Computed values

Task: estimate the MACE-MPA-0 (machine-learned potential) result for a neutral vacant Cr site (8-fold site) in chromium telluride Cr₂Te₃ (space group R-3, no. 148) (30-atom cell, Te-rich).
Answer: formation energy -0.2 eV

Task: estimate the DFT (PBEsol) result for neutral interstitial N in GeSi₂N₄ (space group P2₁/m, no. 11) (28-atom cell, from the pure elements).
Answer: formation energy 4.8 eV